Computed values

We ran LAK on r²SCAN geometries on a Ga atom (bonded to 4 O; 3.37 Å from the defect) (the lower in coupling of 2 such) at interstitial H (charge -1; as a hydroxyl; nearest metals Ga at 2.5 Å, Ga at 2.5 Å, Zn at 2.6 Å, Zn at 3.0 Å and In at 3.3 Å) in amorphous InGaZnO₄ (remark: such values missed their lab check; a learned potential made the glass; it may ionize in a larger cell; metals trap two of the electrons, and in HSE06 such forms are almost never as stable as charge +1; includes a lasting rearrangement of the glass) and found that its NQCC C_Q for Ga-71 is -22.0 MHz. When Ce-doped tetragonal ZrO₂ (P42/nmc) with 12.5% of the cation sites substituted (lattice-matched to the polar phase's (111) plane under -2% biaxial strain, own minimum-energy orientation, cation disorder from a single Zr₂₈Ce₄O₆₄ SQS) is calculated with HSE06 on r²SCAN+rVV10 geometries (remark: not checked against measurements), the calculated E_g (counting any defect levels) is 4.18 eV. When CH₃NCH₂* dissociation to CH₂NCH₂* + H* on Si-terminated PtSi(011) (cell axes ordered b < a < c) is calculated with rev-vdW-DF2 (remark: not checked against measurements), the surface reaction energy ΔE, each adsorbate in its own cell is 0.37 eV. When rutile TiO₂ with 2 Al_Ti and 1 V_O per 16-f.u. cell ((110) film, biaxial strain ε = 0%, minimum-energy configuration among those sampled, Cm space group) is calculated with DFT-PBEsol (remark: not checked against measurements; for one orientation of the dopants), the E(strained) − E(stress-free) is 0.0 meV per formula unit and the in-plane stress (σ_xx + σ_yy)/2 (tensile positive) is 0.0 GPa. We ran B2GP-PLYP-D3(BJ)//ωB97X-D3(BJ) on the gas-phase dissociative electron attachment e⁻ + MoO2Cl2(NHMe2) → MoO2Cl2⁻ + HNMe2 (remark: not checked against measurements) and found that its thermochemical threshold at 0 K is -1.36 eV. When the reaction Rh(cod)(Cp)* + O* → Rh(cod)* + cyclo[CH(O)CHCHCHCH]* on Rh(111) precovered with 5.1 O per nm² (1.57 nm² cell, cod: 1,5-cyclooctadiene) is calculated with rev-vdW-DF2 (remark: this method missed its lab check on clean surfaces' barriers; the path may rise further; only an estimate, as no saddle converged), the activation barrier with respect to the separately adsorbed reactants is 1.19 eV. When the formation of SiH₃CH₂ and H₂O from SiH₃CH₃ and OH via gas-phase abstraction is calculated with transition-state theory with Eckart tunneling on PBE0-D3(BJ)//ωB97X-D3(BJ), the log10 rate constant (cm3 molecule-1 s-1, 100 °C, high-P limit) is -10.6, the log10 rate constant (cm3 molecule-1 s-1, 200 °C, high-P limit) is -10.8, the log10 rate constant (cm3 molecule-1 s-1, 300 °C, high-P limit) is -10.9 and the log10 rate constant (cm3 molecule-1 s-1, 400 °C, high-P limit) is -10.9. When a Cl atom (bonded to C of the surface; accepting an H bond from O) of reacted ClF3 (split into CH3Cl (with CH3 from the slab, with no bond to the surface), CH3F (with CH3 from the slab, with no bond to the surface) and 2 × F (on Si)) on α-cristobalite SiO2(101) with 2.4 OSiMe3 and 2.4 OH per nm² (coverage 0.61 per nm²) is calculated with r²SCAN ΔSCF on r²SCAN+rVV10 geometries (remark: not checked against measurements; one of several forms of this termination; other products may be lower), the Cl 2p3/2 core-level shift with respect to Cl bound to 3 F atoms in gaseous ClF₃ is -7.93 eV, the initial-state contribution to the chlorine 2p3/2 chemical shift from chlorine with 3 bonded fluorine neighbours in ClF₃ vapour is -6.63 eV and the Cl 2p3/2 core-level shift minus its initial-state part, relative to Cl bonded to 3 F in gas-phase ClF₃ is -1.30 eV. We ran LAK on r²SCAN geometries on an O atom (bonded to 2 Ga and 1 Zn at 1.82 to 1.90 Å) in amorphous In-Ga-Zn-O (In:Ga:Zn = 1:4:1) (quenched sample no. 2, free of defects) (remark: such values missed their lab check; a learned potential made the glass) and found that its C_Q(¹⁷O) is 4.79 MHz. When cation-deficient wurtzite AlN with 2.08% of cation sites vacant to compensate Si on 6.25% of cation sites ((0001) growth plane, +1% biaxial strain, disorder represented by a single quasi-random Al₄₄Si₃N₄₈ supercell) is calculated with DFT (LDA) (remark: not checked against measurements), the static dielectric constant perpendicular to c at fixed strain is 8.41 and the static relative permittivity ε_r along c at constant strain is 9.98. When pentakis(dimethylamido)tantalum adsorbed on amorphous HfO₂ with 6.7 OH/nm² (1.19 nm² supercell) is calculated with transition-state theory on HSE06-D3(BJ)//r²SCAN+rVV10 (remark: not checked against measurements; a lower, reacted state exists; one patch of a glass that a learned potential made), the molecular desorption activation energy from the local Arrhenius slope at 250 °C is 1.35 eV, the log10 of the rate coefficient for molecular desorption in s⁻¹ at 150 °C is 4.1, the log10 of the rate coefficient for molecular desorption in s⁻¹ at 250 °C is 7.2, the log10 of the rate coefficient for molecular desorption in s⁻¹ at 350 °C is 9.3 and the log10 of the rate coefficient for molecular desorption in s⁻¹ at 450 °C is 10.7. We ran r²SCAN+rVV10 on the reaction O-H* + SiH3(NSi2H6) → O-SiH3* + disilazane (first ligand exchange) on hydroxylated α-Al₂O₃(0001) with 15.3 bridging OH/nm² (1.37 nm² surface cell) and found that its Si-O internuclear distance across the new bond in the optimized product structure is 1.62 Å.